Calculated properties

Compound & Symmetry & System & Functional & Result \\
\hline
Li$_4$NpO$_5$ & I4/m & - & r2SCAN+U & shear modulus 59 GPa; Young's modulus 145 GPa \\
Cs$_2$AgNbTe$_4$ & Fddd & (001) surface plane & r2SCAN+rVV10 & ionization energy 4.44 eV \\
LiAg$_3$Au$_3$ & Cmmm & (010) surface plane & the study of adsorption in HSE06+D4 (starting from r2SCAN's structures) & adsorption energy of HCOO by HSE06+D4 -1.11 eV \\
Zr$_3$Te & I-4 & - & r2SCAN meta-GGA & volume 23.0 Å³/atom \\